DFT results

We ran rMS-RPBEl on tungsten at the niobium position (W_{Nb}) in monoclinic bismuth niobate (#15) (substituted fraction x = 1/4) (remark: doubtful: it includes the strain energy of another functional's geometry) and found that its energy of substitution is 3.3 eV.